Simulation summary

cubic perovskite SrSiO3 by r2SCAN+D4 (remark: without LO-TO splitting) → highest zone-center phonon frequency 642 cm⁻¹
SnSi3Ge6 (Cm) by PET-OMat-S (machine-learned potential) (remark: without LO-TO splitting) → highest zone-center phonon frequency 381 cm⁻¹
CaBi (P63/mmc, hexagonal), ε_biax = +1.6% in the (0001) plane, all other strains zero by PET-OMat-S (machine-learned potential) (remark: without LO-TO splitting) → highest zone-center phonon frequency 169 cm⁻¹
LaInS2 (Pmma) by HSE06 (remark: without LO-TO splitting) → highest zone-center phonon frequency 221 cm⁻¹